amorphous mixed oxide of indium, gallium and zinc in the atomic proportions 10:1:1, O atom (bonded to 3 In and 1 Zn at 1.97 to 2.43 Å), pristine structure from quench run 3
functional: r²SCAN with semicore states
remark: such values missed their lab check; a learned potential made the glass
oxygen-17 quadrupolar coupling C_Q: 3.08 MHz